DFT results

- InGaZnO4 (amorphous), In atom (with a share of the trapped electrons; neighbours O at 2.12, 2.14, 2.27 and 2.44 Å; nearest metal In at 2.81 Å; 1.73 Å from the defect) at an O vacancy (charge 0; the missing O was bonded to 2 In and 1 Zn; nearest metals In at 1.7 Å, In at 2.0 Å, Zn at 2.6 Å, Ga at 3.4 Å and Ga at 3.7 Å): r²SCAN (remark: a learned potential made the glass) additional s electron count in the atom's sphere compared with its defect-free value 0.14
- amorphous SiO2 with 4.1 OH/nm², reaction O-H* + Ru(PhEt)(Et-chd) → O-Ru(PhEt)(Et-chd·H)* (Ru(PhEt)(Et-chd) = (1-ethyl-1,4-cyclohexadiene)(ethylbenzene)ruthenium) at a full inhibitor layer of butylphosphonic acid (bound by BuPO3H2 + OH* → PC4H10O3* + H2O; 3.4 per nm²), 1.45 nm² cell, gas at 10 Pa: transition-state theory on optB88-vdW//r2SCAN+rVV10 (remark: not checked against measurements; a structure isn't fully relaxed; from a constrained structure, not a true saddle; one patch of a glass that a learned potential made; the final products' energy is unknown; the slab has a lower form; with estimated vibrations) log10 of the net turnover frequency in s⁻¹ at 150 °C, neglecting competing reactions -65.5, log10 of the net turnover frequency in s⁻¹ at 250 °C, neglecting competing reactions -53.4, log10 of the net turnover frequency in s⁻¹ at 350 °C, neglecting competing reactions -45.2